crystal; symmetry; theory; strongest Raman line [cm-1]
SrAl12O19; P63mc; DFT (r2SCAN); 191